Calculated properties

crystal & symmetry & case & method & remark & result \\
\hline
diamond-cubic Ge & No. 227 & (P$_{Ge}$ + N$_{Ge}$) complex, at the measured lattice, charge 0 & r²SCAN & such values missed their lab check; one k-point can split like atoms by about 0.3 eV & ΔE$_B$(Ge 2p) relative to the perfect crystal (initial state, mean of 3 atoms 2.6 Å from the defect centre) 0.44 eV; ΔE$_B$(Ge 2p) relative to the perfect crystal (initial state, mean of 3 atoms 3.3 Å from the defect centre) 0.13 eV; ΔE$_B$(Ge 2p) relative to the perfect crystal (initial state, mean of 5 atoms 3.9 Å from the defect centre) 0.11 eV; ΔE$_B$(Ge 2p) relative to the perfect crystal (initial state, mean of 3 atoms 4.8 Å from the defect centre) -0.14 eV \\
zinc-blende SiGe & F-43m & Rh on Si's site, an ordered alloy, charge +1 & r²SCAN & such values missed their lab check; one k-point can split like atoms by about 0.3 eV & ΔE$_B$(Ge 2p) relative to the perfect crystal (initial state, mean of 4 atoms 2.4 Å from the defect centre) 0.31 eV \\